Calculated properties

Experimentally, unstrained MnO (Fm-3m) has a band gap of 3.7 eV. According to HSE06 hybrid DFT, MnO (R3̄m, #166) ((0001) biaxial strain, ε = -3%) has a calculated band gap of 3.0 eV.
At the PET-OMat-S (machine-learned potential) level, ordered Ge₀.₈₁₂₅Sn₀.₁₈₇₅ (Cm, #8) shows a formation energy of 0.0 eV per atom.
At the WC level, Nb2O5 (Pmmn) (remark: doubtful: it includes the strain energy of another functional's geometry) shows an energy relative to the I4/mmm structure of -138.6 meV/atom.
According to PET-MAD-S 1.6+D3(BJ) (machine-learned potential), Hf2SSe3 (P3m1) has a shear modulus (Hill average) of 21.65 GPa, a Young's modulus (Hill average) of 53.89 GPa, an elastic constant C11 of 123.8 GPa, an elastic constant C12 of 24.72 GPa, an elastic constant C13 of 11.01 GPa and an elastic constant C33 of 35.21 GPa.